Task: estimate the HSE06 result for P on Si's site in beta-Si3N4 (P63/m) (with the pure elements as reservoirs) (remark: not checked against measurements).
Answer: defect formation energy E^f for a mid-gap Fermi level 2.95 eV, favored charge state for the Fermi level at the gap center 1 e, energy of formation for net charge +1 with the electron chemical potential at the VBM 0.07 eV, energy of formation for net charge -1 with the electron chemical potential at the VBM 8.10 eV and energy of formation for net charge -3 with the electron chemical potential at the VBM 18.05 eV

Q: What does r²SCAN+rVV10 give for HexSH adsorbed on Ru(0001), with a quarter layer of O in hcp hollows (2×2) (intact molecule, surface coverage 0.99 nm^-2)?
A: The shortest interfacial S-Ru bond, adsorbate S to substrate Ru is 2.40 Å, the shortest interfacial H-Ru bond, adsorbate H to substrate Ru is 2.04 Å, the d_min(H···O) for S-H···O hydrogen bonds donated by the adsorbate is 2.21 Å, the largest Δd(C-H) on adsorption is 0.030 Å and the largest Δd(S-C) on adsorption is 0.011 Å.

Q: What does HSE06 give for Pt on Hf's site in HfZrO4 (Pc) (an ordered alloy, in its lowest form at each charge) (remark: the supercell may bias an open shell's anisotropy; not checked against measurements)?
A: The change in formation energy per unit tensile biaxial strain in the (001) plane for charge state -1 with the Fermi level at the valence band maximum is 22 meV/% and the first derivative of the defect formation energy with respect to tensile strain, [100] uniaxial stress, q = -1, Fermi level pinned at the top of the valence band is 8 meV/%.

Task: estimate the r²SCAN result for an O atom (neighbours Zn at 2.08 Å (which has 4 O), In at 2.11 Å (6 O), In at 2.16 Å (5 O), Zn at 2.38 Å (5 O); 2.33 Å from the defect) at interstitial H (charge 0; as H on metal; nearest metals Zn at 1.7 Å, In at 2.5 Å, In at 2.7 Å, Zn at 2.9 Å and In at 3.1 Å) in amorphous In-Ga-Zn oxide (In:Ga:Zn = 4:1:1) (remark: a learned potential made the glass; the structure isn't a minimum in HSE06; this form is never the stable one in HSE06).
Answer: site-projected s spin magnetisation (PAW sphere) 0.005 electrons and p-orbital spin population in the atom's PAW sphere 0.144 electrons

Task: estimate the LAK on r²SCAN geometries result for a Ga atom (bonded to 4 O; to 5 O without the defect; 2.54 Å from the defect) at an O vacancy holding one H (charge +1; as H on metal; the missing O was bonded to 3 Ga; nearest metals Ga at 1.7 Å, Ga at 1.9 Å, Ga at 2.5 Å, Ga at 3.1 Å and Ga at 3.5 Å) in amorphous Ga2O3 (remark: such values missed their lab check; a learned potential made the glass).
Answer: nuclear quadrupole coupling constant C_Q of ⁷¹Ga 46.4 MHz

Q: What does r²SCAN ΔSCF on r²SCAN+rVV10 geometries give for a P atom (bonded to 3 Cl, and to Ni of the surface) of intact adsorbed PCl3 on bare (110) face of NiAl (surface coverage 1.08 nm⁻²) (remark: its lab check passed, but had no case like this; at best metastable, as a reacted form is lower)?
A: The binding energy Eb of the phosphorus 2p3/2 level with respect to the Fermi energy after calibration to one experimental line is 132.18 eV.

Q: What does r²SCAN+rVV10 give for the reaction O(surface) + F2(g) → 2 F(surface) + 1/2 O2(g) on (0001)-oriented α-phase Al₂O₃ (initially adsorbate-free) with 2 F substituted per O removed, at 0.7 O removed per nm² (1.37 nm² supercell) (remark: not checked against measurements)?
A: The average ΔE of reaction over the coverage range from zero to the present coverage is -5.77 eV.

Task: estimate the transition-state theory on rev-vdW-DF2//r²SCAN+rVV10 result for the reaction HfCpCl3 → C5H4Cl3Hf* + H* (by C-H scission; HfCpCl3 = trichloro(cyclopentadienyl)hafnium) on bare Pt(111) surface (A = 1.07 nm², P = 10 Pa) (remark: this method missed its lab check on sticking probabilities; its electronic state is in doubt; with estimated vibrations).
Answer: common logarithm of the forward reaction rate coefficient (per second, from the adsorbed state) at 250 °C 6.5

Task: estimate the RPBE result for H at the Σ7 (321)[-111] symmetric tilt grain boundary in bcc Mo (1.08 solute atoms per nm²) (remark: the same calculation in r2SCAN missed its lab check).
Answer: E_seg at the most stable site (reference: most stable site in bulk Mo, negative = bound) -0.76 eV

Q: What does r²SCAN give for an O atom (bonded to 4 Zn at 1.90 to 2.04 Å) in amorphous Ga-Zn oxide (Ga:Zn = 1:5) (defect-free, quenched sample 2) (remark: such values missed their lab check; a learned potential made the glass)?
A: The ¹⁷O quadrupole coupling constant (C_Q) is -1.91 MHz and the EFG asymmetry parameter η is 0.87.

Task: estimate the binary-encounter-Bethe (BEB) theory on Hartree-Fock orbitals with an ωB97M-V threshold result for gaseous Ga(vinyl) (name: vinylgallium) (remark: not checked against measurements).
Answer: total ionisation cross section σ_ion for 10 eV electrons 0.504 Å², total ionisation cross section σ_ion for 12 eV electrons 1.26 Å², total ionisation cross section σ_ion for 15 eV electrons 2.42 Å², total ionisation cross section σ_ion for 20 eV electrons 4.24 Å², total ionisation cross section σ_ion for 30 eV electrons 6.59 Å² and total ionisation cross section σ_ion for 50 eV electrons 8.32 Å²

Q: What does r²SCAN give for NbBe₃ intermetallic (R-3m) (after r2SCAN structural relaxation)?
A: The product of bulk resistivity and electron mean free path for current along a, with constant mean free path is 17.3 ×10⁻¹⁶ Ω m², the ρ₀λ product along c (constant mean free path approximation) is 23.8 ×10⁻¹⁶ Ω m² and the resistivity times electron mean free path (same λ for all states, from the directional mean of the conductivity) is 19.0 ×10⁻¹⁶ Ω m².